Rb2I2BrCl3 (space group R3m)
functional: DFT-HSE06
remark: doubtful: it includes the strain energy of another functional's geometry
energy of mixing from RbIBr2 and RbICl2 in the R-3m structure: 2.617 meV/atom